amorphous In-Zn mixed oxide with a molar In-to-Zn ratio of 5:1, 13 O atoms (those within 4 Å of the defect) at an O vacancy (charge 0; the missing O was bonded to 3 In; nearest metals In at 1.7 Å, In at 1.8 Å, In at 2.1 Å, In at 3.5 Å and In at 3.8 Å) / r²SCAN (remark: not checked against measurements; a learned potential made the glass; it may ionize in a larger cell) / initial-state contribution to the mean oxygen 1s binding-energy shift from the same atoms in the absence of the defect 0.02 eV
amorphous multicomponent oxide with In, Ga and Zn cations in a mole ratio of 1:4:1, 14 non-hydroxyl O atoms (those within 4 Å of the defect) at interstitial H (charge +1; as a hydroxyl; nearest metals Ga at 2.3 Å, Zn at 2.4 Å, Zn at 2.4 Å, Ga at 2.7 Å and Ga at 3.0 Å) / r²SCAN (remark: not checked against measurements; a learned potential made the glass; without the cell's charged background, about 0.2 eV higher per unit of positive charge) / initial-state contribution to the mean oxygen 1s binding-energy shift from the same atoms in the absence of the defect 0.05 eV
amorphous Ga-Zn oxide (Ga:Zn = 5:1), 12 O atoms (those within 4 Å of the defect) at interstitial H (charge -1; as H on metal; nearest metals Ga at 1.5 Å, Zn at 2.0 Å, Ga at 3.0 Å, Ga at 3.3 Å and Ga at 3.3 Å) / r²SCAN (remark: not checked against measurements; a learned potential made the glass; usually not the lowest form at this charge; includes a lasting rearrangement of the glass; without the cell's charged background, about 0.2 eV higher per unit of positive charge) / initial-state contribution to the mean oxygen 1s binding-energy shift from the same atoms in the absence of the defect -0.04 eV
amorphous In-Ga-Zn oxide (In:Ga:Zn = 2:3:1), 10 non-hydroxyl O atoms (those within 4 Å of the defect) at interstitial H (charge -1; as a hydroxyl; nearest metals Zn at 2.3 Å, Zn at 2.4 Å, Ga at 2.5 Å, Ga at 2.6 Å and Zn at 2.7 Å) / r²SCAN (remark: not checked against measurements; a learned potential made the glass; metals trap two of the electrons, and in HSE06 such forms are almost never as stable as charge +1; without the cell's charged background, about 0.2 eV higher per unit of positive charge) / initial-state contribution to the mean oxygen 1s binding-energy shift from the same atoms in the absence of the defect -0.07 eV